According to r²SCAN, Bi₂CuF₁₁ in #2 has a formation energy of -1.99 eV per atom.

At the r2SCAN+rVV10 level, Ba₆As₂PO in #14 shows a computed band gap of 0.00 eV.

According to r²SCAN, Ag₂Zn in #139 has a reflectance (450 nm) of 59 %, a reflectance (550 nm) of 89 %, a reflectance (633 nm) of 94 % and a reflectance (650 nm) of 95 %.

According to r²SCAN, PdPt₃Ag₂ in #164 has a unscreened plasma energy of free electrons of 6.45 eV, a least unscreened plasma energy over polarisations of 3.86 eV, a plasmonic quality −ε1/ε2 at 633 nm of 0.77, a sunlight absorbed by an opaque piece of 28 %, a daylight through a 10 nm film of 26 % and a width of hyperbolic range of 0.00 eV.

According to r²SCAN, Co₃Al₄ in #166 has a mean Bader basin volume (Co) of 20.9 Å³ and a mean Bader basin volume (Al) of 6.5 Å³.

At the r²SCAN level, Cs₄AgCa₃F₁₂ in #229 shows an energy above hull of 24 meV/atom, a cohesive energy of 4.42 eV/atom and a density of 4.49 g/cm³.

At the r2SCAN+rVV10 level, SrNiSb in C2/m shows a nearest neighbours (Ni–Sb) of 2.47 Å and a nearest neighbours (Sr–Ni) of 2.95 Å.

At the r2SCAN+U+rVV10 shifted to the HSE06 gap level, K₂MnSnBr₆ in #148 shows a refractive index at long wavelengths of 1.99, an electronic permittivity of 3.98, a refractive index at 589 nm of 2.10, a birefringence at long wavelengths of 0.043, a birefringence at 589 nm of 0.047 and a Abbe number of 12.

According to r²SCAN, 151Eu Mössbauer spectroscopy of EuMgNiH₄ in #198 has an isomer shift against EuF3 (Eu) of -11.6 mm/s, a quadrupole coupling (Eu) of 20.77 mm/s, a field gradient Vzz (Eu) of 16.5 ×10²¹ V/m² and a field gradient's asymmetry (Eu) of 0.00.

At the r²SCAN level, V₂Mn₃Ge₂ in #160 shows a colour CIELAB (L*) of 77, a colour CIELAB (a*) of -2, a colour CIELAB (b*) of 4 and a colour CIELAB (C*) of 5.

According to HSE06, Cs2LiErBr6 in R-3m (remark: 4f levels left out) has a computed band gap of 5.47 eV.

According to r2SCAN+rVV10, CdZrCl₆ in #162 has a nearest neighbours (Zr–Cl) of 2.48 Å and a nearest neighbours (Cd–Cl) of 2.64 Å.